Simulation summary

r²SCAN run on GB diffusion of B in the Σ5 (310)[001] symmetric tilt GB of fcc Cu (remark: this method missed its lab check) finished: Em(B_i) along [001] = 1.07 eV, Em(B_i) along [13̄0] = 1.55 eV
r²SCAN run on in-plane B diffusion at the Rh(111)/TiN(111) coincidence interface (Ti-terminated TiN), 16:13 coincidence cell, rotation angle 13.9°, TiN strained by -0.4% and -0.4% (remark: this method missed its lab check; an idealized interface) finished: Em(B_i) along [1̄01] = 1.93 eV, Em(B_i) along [12̄1] = 1.93 eV